First-principles data

hexagonal Zn3S2Te (space group P63mc) was studied in Stillinger-Weber (force field), where its shear modulus (VRH average) equals 36.93 GPa, its modulus of elasticity (Hill average) equals 99.25 GPa, its C11 equals 188.5 GPa, its C12 equals 96.92 GPa, its C13 equals 69.07 GPa and its C33 equals 131.3 GPa.

Within PET-OMat-S (machine-learned potential), tetragonal tantalum tungsten oxide (Ta2WO6) (space group P42/mnm) (remark: doubtful: it relaxed to a cell whose proportions differ from the given one's by over 8%) is found to have a shear modulus (VRH average) of 63.52 GPa, a modulus of elasticity (Hill average) of 172.9 GPa, a C11 of 254.0 GPa, a C12 of 216.6 GPa, a C13 of 175.6 GPa and a C33 of 238.8 GPa.